{"compound": "W-site K in amorphous W36Si14N50", "system": "mean over sites", "method": "PBEsol on r2SCAN geometries", "remark": "not checked against measurements; a learned potential made the glass; the glass settled further at some sites", "substitutional formation energy referenced to bulk K and bulk W [eV]": 1.64}